Simulation summary

r2SCAN meta-GGA predicts that the (101̄0) face of intermetallic Au₅CuSn₆ in No. 164 (d_slab = 11.2 Å) has a calculated band gap of 0.00 eV.